Simulation summary

Task: estimate the r²SCAN result for Va(Zn)^{×} in TiNi9Zn2 (P4/mmm) (48-atom cell, from the pure elements).
Answer: energy of formation 2.43 eV

Task: estimate the LDA result for a neutral Si-on-Sn antisite in GeSi4C4Sn (I-4) (40-atom cell, from the pure elements) (remark: doubtful: it includes the strain energy of another functional's geometry).
Answer: energy of formation -1.10 eV

Task: estimate the r²SCAN result for the (100) face of AlBiO4 (Cmmm) (13.0 Å film).
Answer: work function 7.35 eV

Q: What does HSE06 give for Hf(Zr)^{×} (site 1 of 2) in Hf3Zr2N5 (Cm) (30-atom cell)?
A: The near-Fermi-level density of states (DOS, window half-width ≈ 0.4 eV) is 0.258 states/eV per atom.